DFT results

With r2SCAN, we obtain for ordered KTa0.5Nb0.5O3 [Fm-3m] a ΔH_f of -2.89 eV/atom.
With LDA, we obtain for ordered Cs0.5Rb0.5Fe2As2 [Cmmm] (remark: doubtful: it includes the strain energy of another functional's geometry) a ΔH_f of -0.36 eV/atom.
With LDA, we obtain for In2Ga3AuSb6 [P3m1] a ΔH_f of -0.04 eV/atom.
With rev-vdW-DF2, we obtain for Ge2SbScTe5 [P3m1] a ΔH_f of -0.41 eV/atom.
Calculations on Zr4CBi4 [I4/mmm] with PBEsol yield a ΔH_f of 0.27 eV/atom.
Calculations on CuGaOS [P3m1] with SevenNet-l3i5 (machine-learned potential) yield a ΔH_f of -0.70 eV/atom.
Calculations on BaMn9As5 [P6_3/mmc] with PBE yield a ΔH_f of -0.21 eV/atom.
With PBEsol, we obtain for NbWCo4 [F-43m] a ΔH_f of -0.10 eV/atom.
With LDA, we obtain for Ta3Nb3C4 [P3m1] (remark: doubtful: it includes the strain energy of another functional's geometry) a ΔH_f of -0.61 eV/atom.
With PBEsol, we obtain for Ag3Au3Sn2 [R-3m] a ΔH_f of -0.03 eV/atom.
Calculations on ordered Sn0.2Ge0.8Se0.2Te0.8 [Cm] with PBE (remark: doubtful: it includes the strain energy of another functional's geometry) yield a ΔH_f of -0.16 eV/atom.
Calculations on Ga3PAsSb [P3m1] with WC (remark: doubtful: it includes the strain energy of another functional's geometry) yield a ΔH_f of -0.22 eV/atom.
With PBE, we obtain for SnYSbS4 [I-4m2] (remark: doubtful: it includes the strain energy of another functional's geometry) a ΔH_f of -0.90 eV/atom.
Calculations on LiBiSe2 [P4mm] with r2SCAN (remark: doubtful: it includes the strain energy of another functional's geometry) yield a ΔH_f of -0.75 eV/atom.
Calculations on AlB2N2P [Imm2] with PET-OMAD-S (machine-learned potential) yield a ΔH_f of -0.75 eV/atom.
Calculations on YAlS3 [R-3c] with PBE yield a ΔH_f of -1.44 eV/atom.